Formula & Symmetry & Case & Functional & Remark & Result \\
\hline
Rb3AuBr2 & I4/mmm & Cs substituting for Rb (next to 4 Au and 2 Br), 1 in 15 & HSE06 & doubtful: it includes the strain energy of another functional's geometry & substitution energy -0.1 eV \\
PbB$_2$O$_3$F$_2$ & P31m & - & PBEsol & - & theoretical smallest direct gap 5.438 eV \\